Simulation summary

We ran r²SCAN on PBEsol geometries on anti-site disordering in Ni<sub>3</sub>Si (trinickel silicide) (space group Pm-3m, no. 221) (chemical long-range order 0.74 (1 ordered, 0 random), spin-polarized from a ferromagnetic start) (remark: this functional tends to overestimate metals' moments) and found that its mean absolute value of the on-site magnetic moments m<sub>i</sub> is 0.08 Bohr magnetons and its highest absolute value of the atom-resolved magnetic moments m<sub>i</sub> is 0.86 Bohr magnetons.

When randomly placed interstitial C atoms in CoAl (space group Pm-3m) (11.8 per 100 lattice sites, begun with parallel moments) is calculated with r²SCAN on PBEsol geometries (remark: a cell changed shape, which a film might not allow; not fully relaxed; this functional tends to overestimate metals' moments), the mean absolute value of the on-site magnetic moments m<sub>i</sub> is 0.30 Bohr magnetons and the highest absolute value of the atom-resolved magnetic moments m<sub>i</sub> is 1.23 Bohr magnetons.

When structurally amorphous Co<sub>20</sub>Si<sub>80</sub> (melt-quenched, collinear ferromagnetic initialisation) is calculated with r²SCAN on PBEsol geometries (remark: not fully relaxed; this functional tends to overestimate metals' moments; a learned potential made the glass), the average atomic moment magnitude is 0.00 Bohr magnetons and the peak magnitude of the atomic magnetic moments is 0.37 Bohr magnetons.